Simulation summary

Calculations on Cd<sub>3</sub>ZnCl<sub>6</sub>Br<sub>2</sub> (space group P3m1) with PBE+D3(BJ) (remark: doubtful: the cell and its end members may not have kept one structure) yield an energy relative to the composition-weighted average of Cd<sub>2</sub>Cl<sub>3</sub>Br and Zn<sub>2</sub>Cl<sub>3</sub>Br in their P3m1 forms of 10.94 meV per atom.